Crystal & Functional & Remark & Reaction energy (each species adsorbed separately) [eV] \\
\hline
surface reaction H₂O* + Cl* ⟶ HCl* + OH* on the Mo(321) slab & r2SCAN+rVV10//rev-vdW-DF2 & not checked against measurements & 1.09 \\